Calculated properties

With PBEsol on r2SCAN+rVV10 geometries, we obtain for a free-standing (111) film of 2 cation layers cut from polar orthorhombic (Pca21) ZrO2 (polar axis c, with 4 H2O taken up on each face and 1 × (H⁺ taken off on the positive face and H⁺ added on the negative face) per 46 Å² cell) (remark: not checked against measurements) a surface energy per unit area (mean of both faces, relative to the crystal and free H2O at 0 K) of -0.40 J/m², an energy with respect to the bulk monoclinic (P21/c) phase and isolated H₂O at 0 K of -232.4 meV per cation, an E(parent bulk) − E(monoclinic P21/c bulk) of 52.3 meV per cation and an energy change per cell on H₂O uptake, relative to the bare film (negative if favourable) of -8.964 eV.

Calculations on a free-standing (-101) slab of monoclinic (P21/c) Hf₀.₅Zr₀.₅O₂ with 8 cation layers (alternating Hf/Zr layers, 2 substitution(s) of 2 F for one O per 35 Å² cell on each side) with LDA on r2SCAN+rVV10 geometries (remark: not checked against measurements) yield a surface energy per unit area (mean of both faces, relative to the crystal and free HF and H2O at 0 K) of -0.45 J/m², an energy with respect to the bulk monoclinic (P21/c) phase and isolated HF and H₂O molecules at 0 K of -121.9 meV per cation, a total-energy change per oxygen atom of the bare film replaced by 2 F, with uptake of HF and release of H₂O (exothermic if negative) of -2.213 eV and a magnitude of the vacuum-level step across the film of 0.00 eV.

Calculations on a free-standing (111) film of 3 cation layers cut from cubic P-43m HfO2 (bare, held to its symmetry) with one-shot HSE06 on r2SCAN+rVV10 orbitals and geometries (remark: not checked against measurements; keeps its phase only while its symmetry is held) yield a surface energy per unit area (mean of both faces) of 1.12 J/m² and an E − E(bulk monoclinic P21/c) of 703.7 meV per cation.

With RPBE on rescaled PBEsol geometries, we obtain for a ruthenium(20-23) slab (P6₃/mmc) (non-reconstructed, misoriented from (10-11), terraces capped by a narrowly spaced plane pair, second most energetically favorable edge termination at the PBEsol level, its lowest-coordination site being Ru with 7 nearest neighbors) (remark: not checked against measurements) a surface energy per unit area of 2.83 J/m².

Calculations on an unsupported (112) thin film of I41/amd anatase TiO₂ with a thickness of 6 metal-atom layers (H₂O adsorbed on both faces, 2 per 29 Å² on each) with r2SCAN on r2SCAN+rVV10 geometries (remark: the same calculation in r2SCAN+rVV10 missed its lab check) yield a surface energy per unit area (mean of both faces, relative to the crystal and free H2O at 0 K) of -0.32 J/m² and a [E(slab + n H₂O) − E(bare slab) − n E(H₂O)]/n of -1.187 eV.

Calculations on a tantalum disilicide(11-21) slab (P6₄22) (outer planes as cut: TaSi2/Si/TaSi/Si at depths of 0.0/0.3/0.4/1.8 Å) with r2SCAN+rVV10//rev-vdW-DF2 (remark: not checked against measurements) yield a surface energy per unit area of 3.01 J/m².